With DFT (r2SCAN), we obtain for Sb2TeO6 (space group Aea2) an electron band mass of 0.49 mₑ. Calculations on RbBeSb (space group P6_3/mmc) with PBEsol+D3 yield an electron band mass of 0.34 mₑ. Calculations on C16H10ZnN4O2 (space group P-1) (pressure: 3 GPa) with rVV10 (remark: doubtful) yield an electron band mass of 4.46 mₑ. With AK13, we obtain for Li2GeTe3 (space group Cm) (Cm order) an electron band mass of 0.27 mₑ. Calculations on HgI (space group I4/mmm) (pressure: 1 GPa) with BEEF-vdW yield an electron band mass of 0.19 mₑ. Calculations on SrBi2HfO6 (space group R3) with v2-sregTM yield an electron band mass of 0.99 mₑ. Calculations on monoclinic HfO2 (space group P21/c) (+4.5% shear strain between [010] and [001]) with hybrid DFT (HSE06) yield an electron band mass of 1.40 mₑ. With DFT (r2SCAN), we obtain for B4P3As (space group R3m) an electron band mass of 0.30 mₑ. Calculations on Cs2CaZn2S4 (space group C2/m) (uniaxial strain ε = -1% along [010]) with hybrid DFT (HSE06) yield an electron band mass of 0.29 mₑ. Calculations on In3VO7 (space group R3m) with DFT (PBEsol) yield an electron band mass of 0.65 mₑ. Calculations on Sc2CoAlO6 (space group R3) with DFT (PBEsol) yield an electron band mass of 3.94 mₑ. Calculations on pyrochlore-type La2Zr2O7 (biaxially strained by +2% in the (001) plane) with DFT (r2SCAN) yield an electron band mass of 1.04 mₑ. With DFT (PBEsol), we obtain for Li9BiSb2 (space group Immm) (biaxially strained by -0.75% in the (001) plane) (remark: doubtful) an electron band mass of 0.36 mₑ. With hybrid DFT (HSE06), we obtain for AuAlSiSe4 (space group I-4) an electron band mass of 0.19 mₑ. With rev-vdW-DF2, we obtain for CSe2 (space group Pnma) (remark: doubtful) an electron band mass of 1.40 mₑ. With DFT-LDA, we obtain for Sn4TiS4Se6 (space group P3m1) (remark: doubtful: the gap is so narrow that the bands may be inverted) an electron band mass of 0.73 mₑ. Calculations on Zn4SeTe2S (space group Cm) (+0.8% uniaxial strain along [001]) with DFT (PBEsol) yield an electron band mass of 0.11 mₑ. Calculations on Ba2TlNbO6 (space group R-3) (uniaxially strained by +1.6% along [0001], zero transverse strain) with DFT-LDA yield an electron band mass of 0.34 mₑ. Calculations on Cd5Be3S7Te (space group Cm) (-3% uniaxial strain along [010]) with DFT (r2SCAN) yield an electron band mass of 0.22 mₑ. With mBJ, we obtain for In3BP3As (space group Amm2) an electron band mass of 0.13 mₑ. Calculations on SiH3F (space group P2_1/c) (strained +0.75% in shear between [001] and [010]) with TASK yield an electron band mass of 1.10 mₑ. Calculations on La2CCl2 (space group P-3m1) with rVV10 yield an electron band mass of 0.54 mₑ. Calculations on Sr12Si3GeO4 (space group Pm) (+3% uniaxial strain along [001], other dimensions held) with DFT (r2SCAN) yield an electron band mass of 0.23 mₑ. With rVV10, we obtain for C6H4BCl3N2Se (space group C2/m) an electron band mass of 2.62 mₑ. With SG4, we obtain for Ag2ZnF4 (space group I4/mmm) an electron band mass of 0.39 mₑ. With r²SCAN+D4, we obtain for SiO2 (space group P6_322) (uniaxial strain ε = -2.4% along [0001]) an electron band mass of 0.57 mₑ. Experimentally, SiO2 (amorphous) has an electron mass of 0.5 m_e (film, tunnelling effective mass, thermally grown thin oxide, Fowler-Nordheim tunnelling). Calculations on Sc2O3 (space group C2/m) (strained +1.2% in shear between [001] and [010]) with DFT (PBEsol) yield an electron band mass of 2.46 mₑ. With DFT (PBEsol), we obtain for Cu4ScInAl2S4Se4 (space group C2) an electron band mass of 0.16 mₑ. With WC, we obtain for MgCdC2N4 (space group R-3m) an electron band mass of 0.87 mₑ. With DFT (PBEsol), we obtain for In2Ga3P5 (space group Imm2) an electron band mass of 0.08 mₑ. With r²SCAN+D3(BJ), we obtain for C14H12Ag2F6N4O4 (space group P-1) (remark: doubtful) an electron band mass of 4.27 mₑ. Calculations on Cd5HgS3Te3 (space group Cm) with DFT (r2SCAN) yield an electron band mass of 0.10 mₑ.